{"compound": "orthorhombic intermetallic La2RhPtZn4", "space_group": "Amm2", "system": "neutral vacancy on the Pt sublattice (V_Pt), 32-atom cell, from the pure elements", "method": "hybrid DFT (HSE06)", "remark": "doubtful: it includes the strain energy of another functional's geometry", "formation enthalpy [eV]": 2.19}
{"compound": "V3Mo2Pd", "space_group": "P4/mmm", "system": "neutral Mo-on-V antisite (next to 8 Mo and 6 V), 24-atom cell, from the pure elements", "method": "hybrid DFT (HSE06)", "remark": "doubtful: it includes the strain energy of another functional's geometry", "formation enthalpy [eV]": 0.37}
{"compound": "triclinic intermetallic Fe2Ir5Rh5", "space_group": "P-1", "system": "neutral vacancy on the Ir sublattice (V_Ir) (next to 3 Fe, 3 Ir and 6 Rh), 36-atom cell, from the pure elements", "method": "SevenNet-l3i5 (machine-learned potential)", "remark": "not the ground state", "formation enthalpy [eV]": 1.35}
{"compound": "orthorhombic intermetallic Ir5AuZn6", "space_group": "Immm", "system": "neutral vacancy on the Ir sublattice (V_Ir) (site 1 of 3), 24-atom cell, from the pure elements", "method": "DFT-PBEsol", "formation enthalpy [eV]": 0.18}